β-Si3N4(0001) with 6.0 NH2 and 6.0 NH per nm², reaction N-H* + MgCp2 → N-Mg(C5H5)* + CpH (first ligand exchange), 1.50 nm² cell by RPBE//r²SCAN+rVV10 (remark: r2SCAN+rVV10 missed its lab check on barriers; a higher saddle may lie on the way; includes a rearrangement after desorption) -> overall energy barrier including desorption (largest rise from any state to a later one) 1.93 eV